Calculated properties

[rev-vdW-DF2] H loss from Ta(CH₃)₃Cl₂* to give Ta(CH₂)(CH₃)₂Cl₂* and H* on the Al-terminated (110) facet of Al₃Ta already carrying 17.2 Al adatoms per nm², 1.4 nm² cell (remark: this method missed its lab check on clean surfaces' barriers; the barrier may be too high, as the path starts above the reactants' lowest state; a lower path, on which other bonds change too, may exist): forward activation barrier from the adsorbed reactant = 1.37 eV, apparent activation barrier, referenced to the gas-phase reactant = 0.88 eV
[rev-vdW-DF2 on r²SCAN+rVV10 geometries] one N atom on free-standing monolayer h-BN with a nearest-neighbour vacancy pair, where it lands (remark: bonds of the sheet break open): total m_spin = 1 μB, largest opposing on-site moment, absolute value inside the PAW augmentation sphere = 0.38 μB, m_max in the PAW sphere = 0.52 μB
[HSE] alpha-quartz germanium(IV) oxide, complex formed by an aluminum substitutional on germanium and an aluminum substitutional on germanium, charge -1, spin 1/2, about C1 symmetry, nucleus: O with 2 Al at 1.83 to 1.84 Å, with the most spin: ¹⁷O HFC principal value Aii (lowest in magnitude) = 84.5 MHz, ¹⁷O HFC principal value Aii (second largest in magnitude) = 85.0 MHz, ¹⁷O HFC principal value Aii (greatest in magnitude) = -310 MHz, core contribution to the ¹⁷O Fermi contact term = 110 MHz
[PBEsol on HSE06 geometries] zinc monoxide (ZnO), complex formed by a copper substitutional on zinc and a magnesium substitutional on zinc, charge +1, spin 1, about C1 symmetry, nucleus: O with 1 Cu at 1.89 Å and 3 Zn at 2.03 to 2.04 Å, 1.89 Å from the atom with the most spin: ¹⁷O isotropic hyperfine coupling constant = -18.5 MHz, anisotropic part b of the ¹⁷O hyperfine interaction (A∥ = a_iso + 2b) = -14.2 MHz, quadrupolar coupling constant χ of oxygen-17 = -3.41 MHz, Voronoi atomic spin population ρ = 0.218 electrons
[r²SCAN+rVV10] adsorbed Fe cluster of size n = 6 on Pt(111), lowest heaped or upright form (remark: includes a change of the slab's own moment): shortest intracluster Fe–Fe distance = 2.41 angstrom, d_min to surface Pt = 2.43 angstrom, Q_Bader of the cluster = 2.67 e, sum of the Hirshfeld spin moments of the cluster atoms = 20.5 μB, adhesion energy relative to the free cluster frozen in its supported geometry (positive = bound) = 15.79 eV
[r²SCAN on r²SCAN+rVV10 geometries] uncovered (110) face of copper, surface Cu atom (bonded to 7 Cu, and to Cl of the adsorbate; 0.1 Å above the adsorbate-free surface's top heavy atom; one of 4 alike) beside the adsorbed product of the step MoCl5 → MoCl4* + Cl*, coverage 0.93 per nm² (remark: the product may have lower forms): ground-state Bader charge of Cu = 0.16 e, QTAIM charge of Cu in the presence of the core hole, including the hole's charge = 0.63 e, CLS_max − CLS_min for Cu 2p3/2 over like atoms (initial state) = 0.16 eV
[GGA-PBEsol] adsorbate-free (001) face of monoclinic-phase WO₃, band of the antisymmetric Hf-Cl stretch of Cl bonded to Hf (one mode per cell) at the reacting site after the step HfCl4 → HfCl3* + Cl*, 1.1 nm² cell (remark: not checked against measurements; the product may have lower forms): IIR per cell (E ⊥ surface) = 5.5 km/mol
[ωB97X-D3(BJ)] gaseous Co(CO)(NO)(NMe3), name: carbonyl(nitrosyl)(trimethylamine)cobalt: distance from central Co to ligand C = 1.790 angstrom, shortest center-to-ligand Co-N distance = 1.714 angstrom, maximum Co–N distance (central atom to ligand) = 2.096 angstrom, minimum bond angle θ(C–Co–N) = 110 degrees, largest carbon–cobalt–nitrogen bond angle = 122 degrees, N–Co–N interatomic angle = 127 degrees
[DD-PBE0] molecular O₂ at an interstitial site in a-InGaZnO₄ with a reduced density of 4.75 g/cm³ (remark: a learned potential made the glass; not checked against measurements, and a related check on crystals missed): std. dev. of the (0/-2) CTL over sites bordering voids = 0.17 eV, std. dev. of the (0/-1) CTL over sites bordering voids = 0.26 eV, std. dev. of the (-1/-2) CTL over sites bordering voids = 0.18 eV
[LAK on r²SCAN geometries] amorphous indium gallium zinc oxide with an atomic ratio of In:Ga:Zn = 5:1:6, O atom (bonded to 1 Ga and 3 Zn at 1.90 to 2.04 Å), defect-free, quenched sample 5 (remark: such values missed their lab check; a learned potential made the glass): C_Q (e²qQ/h) of ¹⁷O = -2.35 MHz
[r²SCAN+rVV10//rev-vdW-DF2] reaction Ti(N(CH3)2)3(Cp)* → Ti(cyclo[CCHCHCHCH])(N(CH3)2)3* + H* on Si-terminated C54-TiSi2(111) precovered with 17.6 Ti per nm², 1.82 nm² cell (remark: the same calculation in rev-vdW-DF2 missed its lab check on clean surfaces' barriers; the program warned about an electronic state): apparent activation barrier, referenced to the gas-phase reactant = -3.68 eV
[ωB97M-V/SMD//B3LYP-D4 with no outer waters] aqueous conversion of [Pb(H3SiO4)(OH)(H2O)2] (seesaw, singlet, ligand bound by 1 O, protonated at O ×3) to [Pb(H2SiO4)(H2O)] (trigonal pyramidal, singlet, ligand bound by 2 O, protonated at O ×2), balanced by liquid water; ligand, in any protonation state: silicate (remark: not checked against measurements): ΔG° at 25 °C = 11.0 kJ mol⁻¹
[ωB97M-V/SMD//B3LYP-D4 with no outer waters] aqueous conversion of [Ce(C5H7NO4)(H2O)5]⁺ (square antiprismatic, doublet, ligand bound by 1 amine N and 2 carboxyl O) to [Ce(C5H7NO4)(H2O)6]⁺ (tricapped trigonal prismatic, doublet, ligand bound by 1 amine N and 2 carboxyl O), balanced by liquid water; ligand, in any protonation state: L-glutamate (remark: not checked against measurements): ΔG° at 25 °C = 4.2 kJ mol⁻¹
[ωB97M-V//ωB97X-D3(BJ)] gas-phase reaction TiFI₃ + HF → TiF₂I₂ + HI (remark: this method missed its lab check on activation energies): Δ‡H at 298 K (singlet PES, referenced to separated reactants) = 29.4 kJ mol⁻¹
[r²SCAN+rVV10] α-cristobalite SiO2(101) with 4.9 single silanols per nm², band of the bend of OH bonded to Si (mixed with the Si-O stretch of OH bonded to Si; motion of the slab's own bonds; the higher in wavenumber of 2 such; one mode per cell) at the reacting site before the step Ga-O-H* + HfCl4 → Ga-O-HfCl3* + HCl (earlier: GaMe3 binds at O-H and loses Me as CH4, then H2O replaces the grafted group's Me with OH, releasing CH4 (twice)), 1.6 nm² cell (remark: such values missed their lab check in r2SCAN+rVV10): harmonic wavenumber = 915 cm^-1
[DD-r²SCAN] monoclinic hafnium(IV) oxide (space group P2₁/c, monoclinic), complex formed by an indium substitutional on hafnium and copper at an interstitial site, in its lowest form at each charge (remark: not checked against measurements): charge-state +1 relaxation volume, Fermi level pinned to the valence band edge = 8.6 Å³, Ω_rel for q = +1 with EF at the conduction-band minimum = 9.8 Å³
[r²SCAN-D4//ωB97X-D3(BJ)] gas-phase protolysis Sc(acac)3 + HI → Sc(acac)2I + Hacac, Hacac: acetylacetone (enol), acac: acetylacetonate (remark: the same calculation in ωB97M-V missed its lab check on activation energies): singlet TS enthalpy at 298 K with respect to the isolated reactants (step 2 of 2) = -5.1 kJ mol⁻¹
[LAK + Landauer transport] Ta substituting for Al at the Σ11 (113)[11̄0] symmetric tilt grain boundary of L1₂ Al₃Sc, 0.9 solute atoms per nm² (remark: the same calculation in r2SCAN missed its lab check on pure metals' clean boundaries; may not be converged): excess specific resistance relative to the clean boundary = -0.19 fΩ m², area-specific resistance = 1.59 fΩ m², mean electron reflectivity = 47.6 %, areal Landauer conductance = 0.2994 ×10¹⁵ S/m²
[optB88-vdW//rev-vdW-DF2] CH₂_ad on the molybdenum (110) facet already bearing Cp ligands at a surface density of 2.3 nm⁻², 1.75 nm² cell (remark: the same calculation in rev-vdW-DF2 missed its lab check on clean surfaces; the clean surface's cell may differ in width): ΔE_ads relative to the clean surface (positive = weaker adsorption) = -0.05 eV
[TASK on r²SCAN+rVV10 geometries] a shorted capacitor of polar (Pca21) Hf0.5Zr0.5O2 (111) between Ru(0001) electrodes, 6 cation planes thick, ordered alloy, hcp Ru strained to fit the film, abrupt single-domain model, polarization counted from cubic fluorite, with Mg in place of all the outermost cations and 1 O removed for each outermost cation at its top interface, polarized away from the top interface (remark: not checked against measurements): E⊥ in the film (normal to the film plane, negative if opposing P) = -6.9 MV/cm
[PBE0-D3(BJ)//ωB97X-D3(BJ)] gas-phase dissociative electron attachment e⁻ + Ru(vtms)(CO)4 → Ru(vtms)(CO)3⁻ (rearranged) + CO, vtms: vinyltrimethylsilane (remark: not checked against measurements): thermodynamic threshold energy at 0 K = -0.44 eV
[r²SCAN] vanadium(III) nitride (VN) (space group P6̄m2, hexagonal), sodium diffusion by exchange with a vacancy, on V's site, paired with a vacancy of V, rich limits set by the pure elements or spontaneous vacancies, ignoring other compounds (remark: this method missed its lab check; a structure wasn't relaxed in its final electronic state; diffusion in real samples may be far faster): diffusion activation energy at the equilibrium vacancy concentration under V-rich conditions = 6.66 eV, diffusion activation energy at the equilibrium vacancy concentration under N-rich conditions = 3.95 eV
[HSE06 at r²SCAN's lattice] hafnium zirconate (HfZrO₄) (space group Pc, monoclinic), complex formed by a carbon substitutional on oxygen and a strontium substitutional on hafnium, polar orthorhombic phase, Hf and Zr in alternate (001) planes, charge 0, at a 3-fold site of O, C1 symmetry, local vibrational mode: the only one (remark: its lab check passed, but had no case like this; the structure may be metastable in r2SCAN): harmonic wavenumber = 977 cm^-1
[rev-vdW-DF2] reaction HfH(NH2)CpCl2* → HfHCpCl2* + NH2* on Hf/N-terminated HfN(100) (remark: this method missed its lab check): forward activation barrier from the adsorbed reactant = 0.77 eV
[DD-r²SCAN] magnesium monoxide (MgO), complex formed by a boron substitutional on magnesium and a lithium substitutional on magnesium, in its lowest form at each charge (remark: not checked against measurements): (1+/0) charge transition level above the VBM = 1.34 eV, shift per unit pressure of the (+1/0) defect level measured from the valence band edge, ET − EV = -9 meV/GPa, pressure coefficient of the (+1/0) transition level relative to the conduction band, as depth below the CBM = 74 meV/GPa
[rev-vdW-DF2//r²SCAN+rVV10] (2×1) Ge(100) with one bromine atom chemisorbed on each atom of the surface dimers, etch step (*Ge)GeBr3 + Cl2(g) → *GeCl + GeBr3Cl(g) (Cl2 breaking the last Ge-Ge back bond; once the site has reacted with 2 Br2), 1.28 nm² cell (remark: not checked against measurements; includes the strain of a crowded layer; may include the relief of strain in an etched pit): relative energy of the separated products (separated reactants = 0) = -3.16 eV
[PBE0-D3(BJ)//ωB97X-D3(BJ)] the reactant complex of the gas-phase ligand exchange PtH3F3 + BH3 → PtH4F2 + BH2F, triplet (remark: not checked against measurements; a species has a lower, rearranged form; strong spin-orbit coupling is left out): enthalpy change from the free reactants at 298 K = -247.8 kJ mol⁻¹
[r²SCAN] SiC (space group F-43m), As on Si's site at the C core of the 90° Shockley partial, Burgers vector 1/6⟨112⟩, line along ⟨110⟩, glide plane (111), core structure: glide set, with the double-period reconstruction, one defect per 12.3 Å of line: shortest interatomic distance to As at the core in charge state +1 = 1.89 angstrom, Löwdin charge on As at the dislocation core in charge state +1 = 1.09 e, distance from the dislocation core center to the most stable site, q = +1 = 0.9 angstrom, Voronoi excess volume, before segregation, of its most favourable core site at charge +1 = 4.4 %
[GGA-PBEsol] hydroxylated hexagonal La₂O₃(0001) surface with 10.0 OH/nm², band of the bend of OH bonded to Hf and two La (the highest in wavenumber of 4 such; one mode per cell) at the reacting site before the step O-HfCl3* + H2O → O-HfCl2(OH)* + HCl (earlier: HfCl4 binds at O-H and loses Cl as HCl), 1.2 nm² cell (remark: not checked against measurements; one of several forms of this termination): IIR per cell (E ⊥ surface) = 34 km/mol
[harmonic transition-state theory on optB88-vdW//rev-vdW-DF2] surface reaction Si₃H₈(ad) → SiH₃SiHSiH₃(ad) + H(ad) on the Si termination of tetragonal WSi₂(112) in the presence of preadsorbed Si (14.5 atoms per nm²), 1.24 nm² cell (remark: the same calculation in rev-vdW-DF2 missed its lab check on clean surfaces' barriers; the surface itself rearranges; the layer rearranges into a lower form than its reference; an adsorbed state may be short-lived; the search may have missed a lower arrangement of the layer): log₁₀ of the forward rate constant kf (s⁻¹) at 200 °C = 8.4, log₁₀ of the forward rate constant kf (s⁻¹) at 300 °C = 9.0, log₁₀ of the forward rate constant kf (s⁻¹) at 400 °C = 9.5
[r²SCAN+rVV10] amorphous GeSe network, reaction Ge-Se + H2O → Ge-OH + H-Se of one molecule with one Ge-Se bond, at one 2.47 Å bond picked as typical, with the attacked Ge bonded to 2 Se and 2 Ge, and the leaving Se to 3 Ge at angles of 111° and 116° to the bond, with the molecule beside it, before it reacts (remark: a learned potential made the glass): r(Ge_attacked–Se_leaving) = 2.47 angstrom, d(Ge–O) between the attacked atom and the O from the molecule = 2.83 angstrom, distance between the attacking molecule's oxygen and the transferring hydrogen = 0.98 angstrom, d(Se_leaving–H_transferred) = 3.31 angstrom
[harmonic transition-state theory on r²SCAN+rVV10//rev-vdW-DF2] decomposition of AlH(CH₃)₂* to Al(CH₃)₂* + H* over Al/Ni-terminated NiAl(110) in the presence of coadsorbed CH₃ (7.5 nm⁻²), 0.94 nm² cell (remark: the same calculation in rev-vdW-DF2 missed its lab check on clean surfaces' barriers; the layer rearranges into a higher form than its reference, and a lower one may exist; an adsorbed state may be short-lived; the layer rearranges into a lower form than its reference; the layer has a lower arrangement that the search missed; counts from the reactant's rearranged layer; the top may be too high, as its layer is in a higher form than the reactant's): log10 of the site-normalized backward rate constant in s⁻¹ at unit coverages, 300 °C = 10.2